{"compound": "Σ73 (981)[-111] symmetric tilt grain boundary in fcc Al", "method": "r²SCAN", "remark": "not checked against measurements; a lower structure may exist; the work of separation may be too high; may not be converged; may depend on the cell's size", "W_sep (work of separation) [J/m²]": 1.81}